Computed values

beta-Ga₂O₃, Hf_Ga–V_Ga complex, at Ga sites with 4 O neighbors (average 1.84 Å) and 4 O neighbors (average 1.84 Å), spin moment 2 μB in the 0 charge state and 1 μB in the -1 charge state; HSE06 hybrid DFT (remark: it has rearranged away from the named sites; one charge is never the lowest (negative U); the carrier changes its orbital on the way; the host also self-traps holes; such barriers missed their lab check, and real ones can be far lower); nonradiative hole capture barrier in the Marcus approximation, charge state -1 before capture: 0.08 eV
a bilayer of GaSe-type Ga2SSe (Se-Ga-Ga-S from the bottom) on GaSe-type Ga2SSe (S-Ga-Ga-Se from the bottom) in AbbA AbbA stacking, sites lettered from the bottom, anions in capitals; rev-vdW-DF2 (remark: not checked against measurements; sensitive to the choice of valence shells); E − E(AbbA BccB): 61.52 meV per unit cell; vdW gap d_vdW (atomic plane to atomic plane): 3.848 Å